DFT results

bixbyite In2O3 (Ia-3), N on O's site next to N on O's site, charge +1, spin 1/2, about C2 symmetry, nucleus: In with 4 O at 2.12 to 2.16 Å and 2 N at 2.22 Å, 2.22 Å from the atom with the most spin | DD-PBE0 on HSE06 geometries (remark: the isotropic part lacks core polarization) | ¹¹⁵In isotropic hyperfine constant -432 MHz | axial hyperfine parameter b for indium-115 (with A∥ = a + 2b) 24.6 MHz
monoclinic InGaZnO4 (P2/m), interstitial F, Ga and Zn ordered in rows, charge 0, spin 1/2, about Cs symmetry, nucleus: In with 6 O at 2.16 to 2.25 Å, 5.15 Å from the atom with the most spin | PBEsol on HSE06 geometries (remark: the isotropic part lacks core polarization) | ¹¹⁵In isotropic hyperfine constant -9.37 MHz | axial hyperfine parameter b for indium-115 (with A∥ = a + 2b) 0.13 MHz